Calculated properties

crystal  symmetry  functional  remark  energy of mixing from TeSe2 and WSe2 in the R-3m structure [meV/atom]
WTeSe4  #10  r2SCAN+SOC  doubtful: it includes the strain energy of another functional's geometry  59.87